At the r²SCAN level, Cu2Ga2La2Y (R-3m, rhombohedral) shows a free-carrier plasma energy without interband screening of 3.38 eV, a minimum Drude plasma frequency over polarization directions of 3.19 eV, a lowest plasmon frequency of 12.11 eV, a −Re(ε)/Im(ε) at a wavelength of 633 nm of 0.39, a solar-weighted absorptance of an optically thick sample of 38 % and a visible light transmittance of a 10 nm film of 24 %. At the r²SCAN+rVV10 level, CuTe2Zn (R3m, rhombohedral) shows a free-carrier plasma energy without interband screening of 3.85 eV, a minimum Drude plasma frequency over polarization directions of 3.56 eV, a lowest plasmon frequency of 1.89 eV, a width of the transparent region above the plasmon frequency of 0.98 eV, a solar-weighted absorptance of an optically thick sample of 54 % and a visible light transmittance of a 10 nm film of 92 %. At the r²SCAN level, As2NbSi2Ti (P4mm, tetragonal) shows a free-carrier plasma energy without interband screening of 3.55 eV, a minimum Drude plasma frequency over polarization directions of 2.12 eV, a lowest plasmon frequency of 19.99 eV, a solar-weighted absorptance of an optically thick sample of 50 %, a visible light transmittance of a 10 nm film of 18 % and a hyperbolic spectral bandwidth Δ(ħω) of 0.00 eV. At the r²SCAN level, CaLaPtZn (Amm2, orthorhombic) shows a free-carrier plasma energy without interband screening of 3.13 eV, a minimum Drude plasma frequency over polarization directions of 3.00 eV, a lowest plasmon frequency of 11.58 eV, a −Re(ε)/Im(ε) at a wavelength of 633 nm of 0.76, a solar-weighted absorptance of an optically thick sample of 38 % and a visible light transmittance of a 10 nm film of 43 %. At the r²SCAN level, CuGa2Ir2 (P4/mbm, tetragonal) shows a free-carrier plasma energy without interband screening of 4.46 eV, a minimum Drude plasma frequency over polarization directions of 4.18 eV, a lowest plasmon frequency of 19.30 eV, a −Re(ε)/Im(ε) at a wavelength of 633 nm of 0.16, a solar-weighted absorptance of an optically thick sample of 42 % and a visible light transmittance of a 10 nm film of 28 %. At the r²SCAN level, Al9Sr3Zn2 (Immm, orthorhombic) shows a free-carrier plasma energy without interband screening of 4.11 eV, a minimum Drude plasma frequency over polarization directions of 3.93 eV, a lowest plasmon frequency of 12.81 eV, a −Re(ε)/Im(ε) at a wavelength of 633 nm of 0.17, a solar-weighted absorptance of an optically thick sample of 35 % and a visible light transmittance of a 10 nm film of 16 %. At the r²SCAN level, PdScSi (Pnma, orthorhombic) shows a free-carrier plasma energy without interband screening of 3.17 eV, a minimum Drude plasma frequency over polarization directions of 2.41 eV, a lowest plasmon frequency of 16.87 eV, a solar-weighted absorptance of an optically thick sample of 49 %, a visible light transmittance of a 10 nm film of 28 % and a hyperbolic spectral bandwidth Δ(ħω) of 0.00 eV. At the r²SCAN level, La3Mg4Si4 (Immm, orthorhombic) shows a free-carrier plasma energy without interband screening of 2.41 eV, a minimum Drude plasma frequency over polarization directions of 2.33 eV, a lowest plasmon frequency of 13.18 eV, a solar-weighted absorptance of an optically thick sample of 52 %, a visible light transmittance of a 10 nm film of 26 % and a hyperbolic spectral bandwidth Δ(ħω) of 0.00 eV. At the r²SCAN level, Y3MgN (Pm-3m) shows a free-carrier plasma energy without interband screening of 1.79 eV, a lowest plasmon frequency of 7.55 eV, a solar-weighted absorptance of an optically thick sample of 55 %, a visible light transmittance of a 10 nm film of 29 % and an average interband contribution to Im(ε) in the 800–2500 nm range of 19. According to r²SCAN, Zr4Al11Ge (Pmmm) has a free-carrier plasma energy without interband screening of 4.27 eV, a minimum Drude plasma frequency over polarization directions of 3.16 eV, a lowest plasmon frequency of 16.57 eV, a solar-weighted absorptance of an optically thick sample of 42 %, a visible light transmittance of a 10 nm film of 15 % and a hyperbolic spectral bandwidth Δ(ħω) of 0.00 eV. According to r²SCAN, AlGe3Pd4Y2 (P-4m2, tetragonal) has a free-carrier plasma energy without interband screening of 4.80 eV, a minimum Drude plasma frequency over polarization directions of 3.99 eV, a lowest plasmon frequency of 14.86 eV, a −Re(ε)/Im(ε) at a wavelength of 633 nm of 0.33, a solar-weighted absorptance of an optically thick sample of 39 % and a visible light transmittance of a 10 nm film of 37 %. According to r²SCAN, Rh2SnY2 (C2/c, monoclinic) has a free-carrier plasma energy without interband screening of 2.94 eV, a minimum Drude plasma frequency over polarization directions of 2.24 eV, a lowest plasmon frequency of 13.05 eV, a solar-weighted absorptance of an optically thick sample of 44 %, a visible light transmittance of a 10 nm film of 27 % and a hyperbolic spectral bandwidth Δ(ħω) of 0.00 eV. According to r²SCAN, Mg6IrZn (I4/mmm) has a free-carrier plasma energy without interband screening of 5.96 eV, a minimum Drude plasma frequency over polarization directions of 4.33 eV, a lowest plasmon frequency of 12.72 eV, a −Re(ε)/Im(ε) at a wavelength of 633 nm of 0.72, a solar-weighted absorptance of an optically thick sample of 27 % and a visible light transmittance of a 10 nm film of 20 %. According to r²SCAN, Cu4In2MnSc (P4/mmm, tetragonal) has a free-carrier plasma energy without interband screening of 4.84 eV, a minimum Drude plasma frequency over polarization directions of 4.49 eV, a lowest plasmon frequency of 13.02 eV, a −Re(ε)/Im(ε) at a wavelength of 633 nm of 0.37, a solar-weighted absorptance of an optically thick sample of 43 % and a visible light transmittance of a 10 nm film of 35 %. According to r²SCAN, ORhSbY (P4/nmm, tetragonal) has a free-carrier plasma energy without interband screening of 3.16 eV, a minimum Drude plasma frequency over polarization directions of 0.65 eV, a lowest plasmon frequency of 14.21 eV, a solar-weighted absorptance of an optically thick sample of 59 %, a visible light transmittance of a 10 nm film of 33 % and a hyperbolic spectral bandwidth Δ(ħω) of 0.38 eV. At the r²SCAN level, Au2ScY3 (Pmc21, orthorhombic) shows a free-carrier plasma energy without interband screening of 2.17 eV, a minimum Drude plasma frequency over polarization directions of 1.94 eV, a lowest plasmon frequency of 12.40 eV, a −Re(ε)/Im(ε) at a wavelength of 633 nm of 0.05, a solar-weighted absorptance of an optically thick sample of 48 % and a visible light transmittance of a 10 nm film of 30 %.